Computed values

* CaY5As6 (space group C2/m): r²SCAN+rVV10 Ca 3d partial density of states at the Fermi level per eV per Ca atom 0.10, Y 4d partial density of states at the Fermi level per eV per Y atom 0.11, As 4s partial density of states at the Fermi level per eV per As atom 0.002, As 4p partial density of states at the Fermi level per eV per As atom 0.33
* YPtAg (space group P-1): DFT-r2SCAN colour parameter L* 70, CIE a* 3, colour coordinate b* -1, C*$_{ab}$ 3
* CaYV2O6 (space group Pc): r²SCAN+U electron effective mass for density of states calculations 8.6 m_0, effective density of states in the conduction band at room temperature 6.3e+20 per cm³, energy offset of the next same-spin conduction band 0.01 eV, effective hole mass 6.2 m_0, hole DOS mass m$_{dh}$ 11 m_0, effective density of states at the valence band edge at room temperature 9e+20 per cm³
* tetragonal Sn$_{2}$Sc$_{6}$CN (space group P4/mmm, No. 123): DFT-r2SCAN (remark: metallic, and in good metals electrons carry most of the heat) bulk/shear modulus ratio 1.29, P-wave velocity V$_{P}$ 6.80 km/s, transverse wave speed c$_{T}$ 4.20 km/s, mean acoustic wave velocity 4.63 km/s, Debye temperature (Θ$_{D}$) 526 K, minimum lattice thermal conductivity 1.2 W m⁻¹ K⁻¹
* hexagonal Sc$_{3}$P$_{2}$Te (space group P6$_{3}$/mmc, No. 194): DFT-r2SCAN average Bader charge of Sc 1.66 e, average Bader charge of P -1.85 e, average Bader charge of Te -1.26 e
* tetragonal Al$_{5}$Nb$_{2}$Zr (space group I4/mmm, No. 139): DFT-r2SCAN imaginary part of the dielectric constant due to interband transitions at 3 eV 22, imaginary part of the dielectric constant due to interband transitions at 5 eV 13
* orthorhombic NpTbPo$_{4}$ (space group Imm2, No. 44): r²SCAN+rVV10 plasma energy 3.19 eV, rms band velocity at the Fermi level 5.96 ×10⁵ m/s, ρ$_{0λ}$ product 36.5 ×10⁻¹⁶ Ω m², lowest free-carrier plasma energy 1.25 eV, highest plasma frequency ω$_{p}$ in any direction 5.01 eV, ρλ product along the best axis 19.2 ×10⁻¹⁶ Ω m²
* cubic Mn$_{4}$Cu$_{3}$HoO$_{12}$ (space group Im$\bar{3}$, No. 204): r²SCAN+U plasma energy 2.04 eV, rms band velocity at the Fermi level 3.35 ×10⁵ m/s, ρ$_{0λ}$ product 41.8 ×10⁻¹⁶ Ω m², spin polarization P of the electric current 100 %
* trigonal Nb$_{2}$ScBa$_{3}$O$_{9}$ (space group P$\bar{3}$m1, No. 164): DFT-r2SCAN second-order elastic constant C$_{11}$ 295 GPa, second-order elastic constant C$_{12}$ 99.5 GPa, second-order elastic constant C$_{13}$ 104 GPa, second-order elastic constant C$_{33}$ 292 GPa, second-order elastic constant C$_{44}$ 102 GPa, second-order elastic constant C$_{14}$ -6.5 GPa
* monoclinic Al$_{4}$Ag$_{2}$Sr$_{3}$ (space group C2/m, No. 12): DFT-r2SCAN mean atomic volume 27 Å³ per atom
* cubic RuFeTaSc (space group F$\bar{4}$3m, No. 216): DFT-r2SCAN electronic DOS at the Fermi energy 0.25 per eV per atom
* monoclinic Mn$_{5}$LaSr$_{4}$O$_{15}$ (space group C2/m, No. 12): r²SCAN+U electron effective mass for density of states calculations 1.1 m_0, effective density of states in the conduction band at room temperature 3.1e+19 per cm³, energy offset of the next same-spin conduction band 0.18 eV, effective hole mass 0.21 m_0, hole DOS mass m$_{dh}$ 1.1 m_0, effective density of states at the valence band edge at room temperature 3e+19 per cm³
* hexagonal Au$_{4}$MgCa (space group P6/mmm, No. 191): DFT-r2SCAN optical dielectric constant (real part, 633 nm) -8.8, imaginary part of the dielectric function at 633 nm 9.0
* cubic Rb$_{2}$GeBr$_{6}$ (space group Fm$\bar{3}$m, No. 225): r²SCAN+rVV10 energy separation between the two highest valence bands 0.00 eV
* monoclinic Mo$_{3}$WV$_{6}$ (space group P2$_{1}$/m, No. 11): DFT-r2SCAN average Bader charge of V 0.55 e, average Bader charge of W -1.06 e, average Bader charge of Mo -0.75 e
* monoclinic AlGaAgMg$_{2}$ (space group P2$_{1}$/m, No. 11): DFT-r2SCAN imaginary part of the dielectric constant due to interband transitions at 3 eV 14, imaginary part of the dielectric constant due to interband transitions at 5 eV 2.3
* Cd2PaNpO8 (space group Cmmm): DFT-r2SCAN average Bader volume per Cd atom 14.4 Å^3, average Bader volume per Pa atom 16.6 Å^3, average Bader volume per Np atom 13.6 Å^3, average Bader volume per O atom 14.2 Å^3
* LaAu2ZnSi (space group I-4m2): DFT-r2SCAN DOS at the Fermi level (SOC included) 0.39 per eV per atom
* triclinic Ti$_{8}$BaO$_{16}$ (space group P$\bar{1}$, No. 2): r²SCAN+U shifted to the HSE06 gap calculated E$_{onset}$ − E$_{g}$ 0.04 eV, direct absorption onset at α = 10 μm⁻¹ 1.89 eV, absorption coefficient at 589 nm from direct transitions 16 per μm, ideal PCE at 0.5 μm absorber thickness (direct transitions only) 29.2 %
* orthorhombic Zn$_{5}$Au$_{6}$Zr (space group Cmmm, No. 65): DFT-r2SCAN formation enthalpy -0.3 eV/atom
* monoclinic VAg$_{2}$F$_{7}$ (space group C2/c, No. 15): DFT-r2SCAN formation enthalpy -2.2 eV/atom
* monoclinic TiPN$_{3}$ (space group C2/c, No. 15): DFT-r2SCAN average Bader volume per Ti atom 7.3 Å^3, average Bader volume per P atom 3.5 Å^3, average Bader volume per N atom 12.8 Å^3
* orthorhombic Zn$_{10}$MgLa (space group Pmmm, No. 47): DFT-r2SCAN mean atomic volume 17 Å³ per atom
* La4Bi2AsN2 (space group C2/m): r²SCAN+rVV10 closest La–N contact distance 2.25 Å, nearest-neighbour spacing d(Bi–Bi) 2.96 Å, closest La–As contact distance 2.99 Å